## Ni5Fe (No. 38)
GGA-PBEsol results
density of states within about 0.4 eV of the Fermi energy: 1.162 states/eV per atom
spin polarisation near the Fermi level: -58.71 %
largest local spin magnetic moment μ_spin: 2.661 μ_B

## NbWRuCo5 (Pmm2), neutral Nb vacancy, 32-atom cell
r²SCAN results
density of states within about 0.4 eV of the Fermi energy: 1.050 states/eV per atom

## PtSbS (No. 198), neutral Pt vacancy, 24-site supercell
TM results
density of states within about 0.4 eV of the Fermi energy: 0.340 states/eV per atom

## Pt2YSrP2 (No. 164), S incorporated on the P sublattice, substitution level 1/8
BEEF-vdW results
density of states within about 0.4 eV of the Fermi energy: 0.278 states/eV per atom

## CuAgYLa (No. 216), Ca incorporated on the Y sublattice, substitution level 1/8
GGA-PBEsol results
density of states within about 0.4 eV of the Fermi energy: 0.896 states/eV per atom

## In3Cs (No. 119)
GGA-PBEsol results
remark: doubtful: the average over energy may be far from the value at the Fermi level itself, and can even change the other way
density of states within about 0.4 eV of the Fermi energy: 0.240 states/eV per atom

## A15 IrNb3, Ge incorporated on the Ir sublattice, substitution level 1/8
HSE results
density of states within about 0.4 eV of the Fermi energy: 0.516 states/eV per atom

## SnAlRu3Y (No. 187), Ga incorporated on the Al sublattice, substitution level 1/6
HSE results
density of states within about 0.4 eV of the Fermi energy: 0.650 states/eV per atom

## CrTi4N5 (No. 166), O incorporated on the N sublattice (site 3 of 3), 20% O-doped
PBEsol+SOC results
density of states within about 0.4 eV of the Fermi energy: 0.473 states/eV per atom
total magnetization of the cell: 2.772 μ_B
largest local spin magnetic moment μ_spin: 2.496 μ_B
maximum absolute local orbital moment: 0.025 μ_B

## Al3CuNi (No. 156), neutral Cu-on-Ni antisite defect, 30-site supercell
vdW-DF-C09 results
density of states within about 0.4 eV of the Fermi energy: 0.210 states/eV per atom

## Ir4La2AsP3 (No. 115), Pb incorporated on the As sublattice, substitution level 1/4
r2SCAN+SOC results
density of states within about 0.4 eV of the Fermi energy: 0.469 states/eV per atom

## TiHfSe2Te2 (No. 156), As incorporated on the Te sublattice (site 1 of 4), substitution level 1/12
r2SCAN+D3(BJ) results
density of states within about 0.4 eV of the Fermi energy: 0.319 states/eV per atom

## Y7FeI12 (R-3), Ti substituting for Y (6-fold site), 1 in 14
GGA-PBEsol results
density of states within about 0.4 eV of the Fermi energy: 0.468 states/eV per atom
spin polarisation near the Fermi level: -34.11 %
total magnetization of the cell: 1 μ_B
largest local spin magnetic moment μ_spin: 1.656 μ_B

## Pt5SSe9 (P3m1), neutral Se interstitial, 45-atom cell
rVV10 results
remark: doubtful
density of states within about 0.4 eV of the Fermi energy: 0.268 states/eV per atom

## CuRh3 (No. 187), neutral Rh vacancy (next to 12 Rh), 36-site supercell
r²SCAN results
remark: doubtful: the average over energy may be far from the value at the Fermi level itself, and can even change the other way
density of states within about 0.4 eV of the Fermi energy: 1.390 states/eV per atom

## Al2ZnTa (No. 123), neutral Ta-on-Al antisite defect, 32-site supercell
r²SCAN results
density of states within about 0.4 eV of the Fermi energy: 0.364 states/eV per atom